Computed values

When A-La2O3 (+2% uniaxial deformation along [1-100], cell otherwise fixed) is calculated with DD-RSH-CAM, the calculated minimum direct band gap is 6.475 eV. Experiment gives La2O3 (C-form, Ia-3) an optical gap of 5.6 eV (film, onset of strong absorption, UV absorption edge).

When wurtzite ZnS in P63mc (+4.5% shear strain between [0001] and [11-20]) is calculated with DD-PBE0, the calculated minimum direct band gap is 3.395 eV. In the lab, unstrained ZnS (2H, P63mc) shows a band gap of 3.91 eV (2 K, gap at Gamma).